Computed values

With HISS, we obtain for (O2)_i in amorphous In–Ga–Zn–O (In:Ga:Zn = 5:1:6) (at a site beside a void where it rests at charge 0 as a triplet O2 molecule, with O bonded to no metal, and O bonded to no metal) (remark: a learned potential made the glass; not checked against measurements, and a related check on crystals missed; one site in one model; includes a lasting rearrangement of the glass) a defect correlation energy U_eff of 0.61 eV.